First-principles data

MgCu7S5Se3 (P3m1) | r2SCAN meta-GGA | ρ 4.755 g/cm³ | average nearest-neighbor distance ⟨dNN⟩ 2.272 Å | a 3.744 Å | c-axis length 24.93 Å | mean distance between the copper site and the 4 closest atoms 2.291 Å
rhombohedral SnSbTe3 (R-3) | rev-vdW-DF2 | ρ 6.021 g/cm³ | average nearest-neighbor distance ⟨dNN⟩ 2.860 Å | a 7.448 Å | c-axis length 21.47 Å | mean distance between the antimony site and the 6 closest atoms 3.139 Å
Cs2RbAgF6 (Fm-3m) | r2SCAN meta-GGA | ρ 4.600 g/cm³ | average nearest-neighbor distance ⟨dNN⟩ 2.386 Å | a 9.389 Å | mean distance between the silver site and the 6 closest atoms 2.084 Å
tetragonal GeTe2 (I-42d) | GGA-PBEsol | ρ 5.696 g/cm³ | average nearest-neighbor distance ⟨dNN⟩ 2.612 Å | a 5.849 Å | c-axis length 11.17 Å | mean distance between the tellurium site and the 2 closest atoms 2.612 Å
orthorhombic TiMoFe (Imma) | GGA-PBEsol | ρ 7.830 g/cm³ | average nearest-neighbor distance ⟨dNN⟩ 2.554 Å | a 5.006 Å | unit-cell edge length b 5.052 Å | c-axis length 6.697 Å | mean distance between the titanium site and the 16 closest atoms 2.924 Å
tetragonal ReFeAl (I4mm) | GGA-PBEsol | ρ 11.90 g/cm³ | average nearest-neighbor distance ⟨dNN⟩ 2.480 Å | a 2.769 Å | c-axis length 9.793 Å | mean distance between the rhenium site and the 12 closest atoms 2.651 Å
orthorhombic Cu2SbSn (Cmmm) | r2SCAN meta-GGA | ρ 8.107 g/cm³ | average nearest-neighbor distance ⟨dNN⟩ 2.926 Å | a 6.344 Å | unit-cell edge length b 7.587 Å | c-axis length 3.128 Å | mean distance between the antimony site and the 12 closest atoms 3.001 Å
C2H6IN (Pbca) | HSE06+D3 | ρ 2.243 g/cm³ | average nearest-neighbor distance ⟨dNN⟩ 1.227 Å | a 5.938 Å | unit-cell edge length b 11.71 Å | c-axis length 14.56 Å | mean distance between the nitrogen site and the 2 closest atoms 1.456 Å
monoclinic KVSe2O8 (C2/m) | r2SCAN meta-GGA | ρ 3.473 g/cm³ | average nearest-neighbor distance ⟨dNN⟩ 1.777 Å | a 8.437 Å | unit-cell edge length b 5.421 Å | c-axis length 7.886 Å | conventional unit cell angle β 94.56 deg
tetragonal Rh2ZnNiBi8 (I4/mmm) | GGA-PBEsol | ρ 11.13 g/cm³ | average nearest-neighbor distance ⟨dNN⟩ 2.874 Å | a 6.694 Å | c-axis length 13.33 Å | mean distance between the nickel site and the 8 closest atoms 2.863 Å
monoclinic GaInAl2N4 (C2/m) | r2SCAN meta-GGA | ρ 6.318 g/cm³ | average nearest-neighbor distance ⟨dNN⟩ 2.055 Å | a 10.02 Å | unit-cell edge length b 2.999 Å | c-axis length 5.233 Å | conventional unit cell angle β 99.92 deg
tetragonal GeTa4C4Sn (I-4) | r2SCAN meta-GGA | ρ 9.920 g/cm³ | average nearest-neighbor distance ⟨dNN⟩ 2.127 Å | a 7.941 Å | c-axis length 5.114 Å | mean distance between the tantalum site and the 3 closest atoms 2.085 Å
orthorhombic CrNi2 (Fmmm) | GGA-PBEsol | ρ 8.830 g/cm³ | average nearest-neighbor distance ⟨dNN⟩ 2.446 Å | a 3.455 Å | unit-cell edge length b 3.464 Å | c-axis length 10.64 Å | mean distance between the nickel site and the 12 closest atoms 2.468 Å
tetragonal Ni2CuAl (P4/mmm) | GGA-PBEsol | ρ 7.734 g/cm³ | average nearest-neighbor distance ⟨dNN⟩ 2.477 Å | a 3.652 Å | c-axis length 3.346 Å | mean distance between the nickel site and the 8 closest atoms 2.477 Å
tetragonal Zr2CoPtCu2Ga2 (P-4m2) | r2SCAN meta-GGA | ρ 9.720 g/cm³ | average nearest-neighbor distance ⟨dNN⟩ 2.666 Å | a 4.334 Å | c-axis length 6.393 Å | mean distance between the gallium site and the 14 closest atoms 2.872 Å
tetragonal CsAuBr2 (P4/nmm) | GGA-PBEsol | ρ 6.036 g/cm³ | average nearest-neighbor distance ⟨dNN⟩ 2.886 Å | a 5.141 Å | c-axis length 10.19 Å | mean distance between the gold site and the 5 closest atoms 2.770 Å
AgZn2GaS4 (Ama2) | HSE06 hybrid DFT | ρ 4.338 g/cm³ | average nearest-neighbor distance ⟨dNN⟩ 2.321 Å | a 7.688 Å | unit-cell edge length b 7.751 Å | c-axis length 11.22 Å
trigonal Sr6AgPt (P3) | r2SCAN meta-GGA | ρ 3.802 g/cm³ | average nearest-neighbor distance ⟨dNN⟩ 3.044 Å | a 7.585 Å | c-axis length 21.79 Å
orthorhombic CsNaPdSe2 (Imm2) | HSE06 hybrid DFT | ρ 4.709 g/cm³ | average nearest-neighbor distance ⟨dNN⟩ 2.800 Å | a 3.806 Å | unit-cell edge length b 7.885 Å | c-axis length 9.879 Å | mean distance between the sodium site and the 17 closest atoms 3.914 Å
hexagonal SiSe (P63mc) | r2SCAN+rVV10 | ρ 3.412 g/cm³ | average nearest-neighbor distance ⟨dNN⟩ 2.444 Å | a 4.653 Å | c-axis length 5.558 Å | minimum distance from Si to any other atom 2.444 Å
HfCuF6 (P-3) | GGA-PBEsol | ρ 5.338 g/cm³ | average nearest-neighbor distance ⟨dNN⟩ 1.914 Å | a 5.345 Å | c-axis length 13.43 Å
rock-salt TaC (Fm-3m), -1.6% (001) biaxial strain | r2SCAN meta-GGA | ρ 14.78 g/cm³ | average nearest-neighbor distance ⟨dNN⟩ 2.198 Å | minimum first-shell coordination distance d_min of C 2.198 Å | first-shell C bond distance (max.) 2.244 Å | perpendicular strain ε⊥ along the (001) normal 0.461 %; vs experiment: unstrained TaC (NaCl type, Fm-3m): density 14.49 g/cm³
Ag2Pd3Sn (C2/m) | r2SCAN meta-GGA | ρ 10.96 g/cm³ | average nearest-neighbor distance ⟨dNN⟩ 2.762 Å | a 8.495 Å | unit-cell edge length b 4.226 Å | c-axis length 5.627 Å | conventional unit cell angle β 101.3 deg
orthorhombic Cu2HgTiS2Se2 (Fmm2) | r2SCAN meta-GGA | ρ 5.704 g/cm³ | average nearest-neighbor distance ⟨dNN⟩ 2.359 Å | a 7.946 Å | unit-cell edge length b 7.960 Å | c-axis length 11.00 Å | mean distance between the titanium site and the 4 closest atoms 2.358 Å